{"compound": "Ge5Si", "space_group": "I-4m2", "system": "(100) surface, 6.1 Å film, hydrogen-capped", "method": "SevenNet-l3i5 (machine-learned potential)", "surface energy relative to the bulk and H2 molecules [J/m²]": 0.407}
{"compound": "4H-SiC", "space_group": "P63mc", "system": "(10-10) surface, 10.7 Å film, hydrogen-capped", "method": "PW91", "remark": "doubtful: it includes the strain energy of another functional's geometry", "surface energy relative to the bulk and H2 molecules [J/m²]": -0.085}